First-principles data

In2GaBAs4 (#25); HSE06; formation energy from the elements: -0.1 eV/atom
SrGeTa2O8 (#12), using the SrGeV2O8 cell parameters; LDA; computed energy band gap: 4.0 eV
Mg3Y6AlIn2 (Immm); PET-OMat-S (machine-learned potential); transverse sound velocity v_t of the polycrystalline aggregate: 2.536 km/s; Debye temperature Θ_D from the average sound velocity: 283.1 K
zinc blende gallium monoarsenide (#216), +3% strain applied along the [001] axis; SCAN; strain energy: 6.055 meV per atom; σ (uniaxial, tension positive): 2.729 GPa